DFT results

When AgLa3 [P4/mmm] is calculated with DFT (r2SCAN), the CIE L* is 86, the CIE a* is -1, the yellowness (b*) is 5 and the colour coordinate C* (CIELAB) is 5.